1. Tl2Se (space group P-3m1, #164): MACE-MPA-0 (machine-learned potential) shear modulus (VRH average) 6.12 GPa, E_VRH 15.78 GPa, single-crystal elastic constant C11 27.28 GPa, single-crystal elastic constant C12 9.27 GPa, single-crystal elastic constant C13 8.91 GPa, single-crystal elastic constant C33 12.69 GPa
2. Ga6NiSr (space group P4/mmm, #123): MACE-MPA-0 (machine-learned potential) shear modulus (VRH average) 32.67 GPa, E_VRH 83.08 GPa, single-crystal elastic constant C11 103.4 GPa, single-crystal elastic constant C12 28.39 GPa, single-crystal elastic constant C13 41.91 GPa, single-crystal elastic constant C33 118.2 GPa